compound & symmetry & method & density of states N(E) averaged over approximately E_F ± 0.2 eV [states/eV per atom] \\
\hline
Sn₄CoNi & I422 & WC & 0.460 \\